Task: estimate the r2SCAN ΔSCF on r2SCAN+rVV10 geometries result for a Zr atom (in C9H17N2O3Zr; bonded to 2 N and 3 C, and to O of the surface) of the adsorbed product of the step O-Zr(C5H5)(NMe2)2* + O3 → O-Zr(NMe2)2(C5H5O3)* (earlier: ZrCp(NMe2)3 binds at O-H and loses NMe2 as HNMe2) on (101)-oriented α-cristobalite SiO2 with a single-silanol surface concentration of 4.9 × 10¹⁴ cm⁻² (θ = 0.61 nm⁻²) (remark: its lab check passed, but had no case like this; its calibration, in a metal, may not carry over; the product may have lower forms; less sure for a transition metal in a compound).
Answer: BE(Zr 3d5/2) relative to E_vac of the surface prior to adsorption (single-line experimental calibration) 186.14 eV

Q: What does r2SCAN ΔSCF on r2SCAN+rVV10 geometries give for a surface Zr atom (bonded to 6 O, and to F of the adsorbate; 1.5 Å below the adsorbate-free surface's top heavy atom; one of 2 alike) beside intact adsorbed SiF4 on hydroxylated monoclinic ZrO2(-111), with 4.5 bridging OH per nm² (coverage 0.75 per nm²) (remark: its lab check passed, but had no case like this; its calibration, in a metal, may not carry over; a bond of the surface opens; less sure for a transition metal in a compound)?
A: The BE(Zr 3d5/2) relative to E_vac of the surface prior to adsorption (single-line experimental calibration) is 186.30 eV.